* transition state for N diffusion into Si-terminated NbSi2(10-12), the most weakly bound atom of an adsorbed layer of 4.9 N atoms/nm² (5 per cell), with the others left on the surface, between its most stable site on the surface and that up to 2.15 Å deep: rev-vdW-DF2 vertical offset of N above the highest atoms of the clean substrate 0.04 Å, r(N–nearest Si) 1.75 Å, r(N–nearest Nb) 1.86 Å, distance d_N–N to the nearest neighbouring N of the overlayer 2.60 Å, N Bader charge -1.43 e